Calculated properties

* Co$_{12}$Rh$_3$Pt [Imm2, #44]: revTPSS ρ$_{calc}$ 10.95 g/cm3, DOS(E$_F$) 0.85 per eV per atom
* YMgRh$_2$IrZn [P3m1, #156]: r2SCAN meta-GGA ρ$_{calc}$ 10.01 g/cm3, formation energy with respect to competing phases 118 meV per atom, energy of cohesion 4.75 eV per atom, DOS(E$_F$) 0.46 per eV per atom
* Fe$_7$Al [Pm-3, #200]: r2SCAN meta-GGA ρ$_{calc}$ 7.15 g/cm3, formation energy with respect to competing phases 101 meV per atom, energy of cohesion 4.53 eV per atom, DOS(E$_F$) 0.68 per eV per atom
* FeScTaO5 [P21/c]: r2SCAN+U ρ$_{calc}$ 6.40 g/cm3, formation energy with respect to competing phases 29 meV per atom